Computed values

rutile MnO<sub>2</sub> / r2SCAN / magnetic moment 0.00 Bohr magnetons per atom